Computed values

Task: estimate the an optimally tuned hybrid (PBE-based, with a spin-orbit correction) result for tetragonal BeCdSi2P4 (space group No. 82).
Answer: calculated direct–fundamental bandgap difference (optimally tuned hybrid functional) 0.03 eV

Q: What does an optimally tuned hybrid (PBE-based, with a spin-orbit correction) give for tetragonal HgCdS2 (space group No. 115)?
A: The calculated direct–fundamental bandgap difference (optimally tuned hybrid functional) is 0.00 eV.

Q: What does an optimally tuned hybrid (PBE-based, with a spin-orbit correction) give for monoclinic ZrSe3 (space group No. 11)?
A: The calculated direct–fundamental bandgap difference (optimally tuned hybrid functional) is 0.25 eV.

Q: What does an optimally tuned hybrid (PBE-based, with a spin-orbit correction) give for monoclinic Mg2Te3O8 (space group No. 15)?
A: The calculated direct–fundamental bandgap difference (optimally tuned hybrid functional) is 0.07 eV.

Q: What does an optimally tuned hybrid (PBE-based, with a spin-orbit correction) give for zinc-blende GaN (space group F-43m)?
A: The calculated direct–fundamental bandgap difference (optimally tuned hybrid functional) is 0.00 eV.

Task: estimate the an optimally tuned hybrid (PBE-based, with a spin-orbit correction) result for orthorhombic ZnAl4S7 (space group No. 31).
Answer: calculated direct–fundamental bandgap difference (optimally tuned hybrid functional) 0.11 eV

Task: estimate the an optimally tuned hybrid (PBE-based, with a spin-orbit correction) result for Nb2P4O15 (space group P21).
Answer: calculated direct–fundamental bandgap difference (optimally tuned hybrid functional) 0.00 eV

Task: estimate the an optimally tuned hybrid (PBE-based, with a spin-orbit correction) result for orthorhombic SrGa2B2O7 (space group No. 63).
Answer: calculated direct–fundamental bandgap difference (optimally tuned hybrid functional) 0.08 eV

Q: What does an optimally tuned hybrid (PBE-based, with a spin-orbit correction) give for tetragonal AgCd2GaS4 (space group No. 121)?
A: The calculated direct–fundamental bandgap difference (optimally tuned hybrid functional) is 0.00 eV.

Q: What does an optimally tuned hybrid (PBE-based, with a spin-orbit correction) give for orthorhombic Ba2BiInS5 (space group No. 36)?
A: The calculated direct–fundamental bandgap difference (optimally tuned hybrid functional) is 0.42 eV.

Task: estimate the an optimally tuned hybrid (PBE-based, with a spin-orbit correction) result for monoclinic Li5TaO5 (space group No. 12).
Answer: calculated direct–fundamental bandgap difference (optimally tuned hybrid functional) 0.06 eV

Task: estimate the an optimally tuned hybrid (PBE-based) result for alpha-MgSO4.
Answer: calculated direct–fundamental bandgap difference (optimally tuned hybrid functional) 0.09 eV, optimally tuned αSR 37.6 % and spread of the Wannier function used for tuning 1.52 Å²

Q: What does an optimally tuned hybrid (PBE-based, with a spin-orbit correction) give for SrCu2GeSe4 (space group Ama2)?
A: The calculated direct–fundamental bandgap difference (optimally tuned hybrid functional) is 0.13 eV.

Task: estimate the an optimally tuned hybrid (PBE-based, with a spin-orbit correction) result for monoclinic YScSi2O7 (space group No. 5).
Answer: calculated direct–fundamental bandgap difference (optimally tuned hybrid functional) 0.00 eV

Task: estimate the an optimally tuned hybrid (PBE-based, with a spin-orbit correction) result for cubic PtIn6Ga2O8 (space group No. 225).
Answer: calculated direct–fundamental bandgap difference (optimally tuned hybrid functional) 0.05 eV

Q: What does an optimally tuned hybrid (PBE-based, with a spin-orbit correction) give for tetragonal MgCdZn2Se4 (space group No. 82)?
A: The calculated direct–fundamental bandgap difference (optimally tuned hybrid functional) is 0.00 eV.

Task: estimate the an optimally tuned hybrid (PBE-based) result for hexagonal C6O3N6 (space group No. 176).
Answer: calculated direct–fundamental bandgap difference (optimally tuned hybrid functional) 0.01 eV, optimally tuned αSR 34.4 % and spread of the Wannier function used for tuning 4.09 Å²

Q: What does an optimally tuned hybrid (PBE-based, with a spin-orbit correction) give for monoclinic Ca2Zr3O8 (space group No. 12)?
A: The calculated direct–fundamental bandgap difference (optimally tuned hybrid functional) is 0.11 eV.

Q: What does an optimally tuned hybrid (PBE-based, with a spin-orbit correction) give for hexagonal SrBe3O4 (space group No. 190)?
A: The calculated direct–fundamental bandgap difference (optimally tuned hybrid functional) is 0.00 eV.

Q: What does an optimally tuned hybrid (PBE-based, with a spin-orbit correction) give for Zn2Si2As3P (space group C2)?
A: The calculated direct–fundamental bandgap difference (optimally tuned hybrid functional) is 0.00 eV.

Q: What does an optimally tuned hybrid (PBE-based) give for NdCu3S3 (space group P-31m) (remark: 4f levels left out)?
A: The calculated direct–fundamental bandgap difference (optimally tuned hybrid functional) is 0.38 eV, the optimally tuned αSR is 24.4 % and the spread of the Wannier function used for tuning is 3.25 Å².

Q: What does an optimally tuned hybrid (PBE-based, with a spin-orbit correction) give for tetragonal Ag2ZnSiS4 (space group No. 82)?
A: The calculated direct–fundamental bandgap difference (optimally tuned hybrid functional) is 0.16 eV.

Task: estimate the an optimally tuned hybrid (PBE-based, with a spin-orbit correction) result for Cu2CdSiS4 (space group Pmn21).
Answer: calculated direct–fundamental bandgap difference (optimally tuned hybrid functional) 0.00 eV

Q: What does an optimally tuned hybrid (PBE-based, with a spin-orbit correction) give for monoclinic CsTaI6 (space group No. 15)?
A: The calculated direct–fundamental bandgap difference (optimally tuned hybrid functional) is 0.00 eV.